an extra Be atom in amorphous Ta4N5, relaxed from the largest voids, mean over sites by DFT-r2SCAN (remark: this method missed its lab check; a learned potential made the glass; an estimate, as the glass settled further at some sites; single hops understate the barrier to diffusion) → solution energy at the transition state of the lowest-barrier hop (bulk Be reference) 0.73 eV
an O vacancy with added N near the interface of amorphous Hf0.5Zr0.5O2 on amorphous SiO2, 1.2 Å into the amorphous Hf0.5Zr0.5O2 from interface 1 by DFT-HSE06 (remark: one site in one model) → spin-only total magnetic moment of the supercell, charge state -1 0.00 μB, nearest-neighbour distance of the N atom (N–Hf), q = -1 2.010 Å, IAO charge of the N atom, charge state -1 -0.90 e
an O vacancy with added 2 F near the interface of SiO2 on relaxed Si0.25Ge0.75(001), 0.0 Å into the amorphous SiO2 from interface 1 by DFT-r2SCAN (remark: one site in one model; not checked against measurements) → passivation reaction energy Er (products minus reactants) using F2 molecules as the reference, with the Fermi level halfway between the Si0.25Ge0.75 band edges -8.39 eV, passivation reaction energy (negative if exothermic) from 2 HF, releasing H2 (Fermi level at mid-gap of Si0.25Ge0.75) -2.75 eV
CH2CHCH2O adsorbed on Ni(111) by r²SCAN+rVV10//rev-vdW-DF2 (remark: the same calculation in rev-vdW-DF2 missed its lab check) → formation energy (gas-phase references: CH4, H2O, H2) 2.59 eV